Calculated properties

When substitutional Cl on the C site at the C-core vacancy-type Frank partial in silicon carbide (P63mc) (4H polytype, b = 1/4[0001], line direction ⟨11-20⟩, fault plane (0001), lowest-energy core found, one defect every 12.3 Å along the line) is calculated with HSE06 on r2SCAN geometries (remark: the same calculation in r2SCAN missed its lab check in Si), the segregation energy from the bulk (charge state +3) to the dislocation core (charge state 0), Fermi level at mid-gap, sign chosen so that positive means attraction is 3.12 eV, the binding energy to the dislocation in charge state +1 (positive = attractive) is 3.69 eV and the binding energy to the dislocation in charge state 0 (positive = attractive) is 5.01 eV.